First-principles data

When monoclinic Y8C4Bi (space group C2/m) is calculated with HSE06 hybrid DFT, the density of states within about 0.4 eV of the Fermi level is 0.562 states/eV per atom.

When the neutral Vac_{C} defect (site 2 of 5) in trigonal TaMo2Si2C5 (space group P3m1) (periodic cell with 40 atoms) is calculated with DFT (PBEsol), the density of states within about 0.4 eV of the Fermi level is 0.477 states/eV per atom.

We ran LAK on the neutral Va_{Cr} defect (next to 4 Cr and 4 V) in orthorhombic VCr5 (space group Cmmm) (periodic cell with 24 atoms) and found that its density of states within about 0.4 eV of the Fermi level is 0.653 states/eV per atom.

When the neutral Ru_{Zr} defect (7-fold site) in hexagonal Zr5RuSb3 (space group P6_3/mcm) (periodic cell with 36 atoms) is calculated with r2SCAN meta-GGA, the density of states within about 0.4 eV of the Fermi level is 0.614 states/eV per atom.